compound	method	B-H distance in the transition state (breaking bond) [Å]	H-F distance in the transition state (forming bond) [Å]	magnitude of the transition state's imaginary frequency (rigid slab) [cm-1]	net Bader charge on the adsorbate in the transition state [e]	zero-point correction to the forward barrier [eV]
the reaction BH3* + F* → BH2* + HF* on Mo(111)	rev-vdW-DF2	1.82	1.16	780	-1.10	-0.10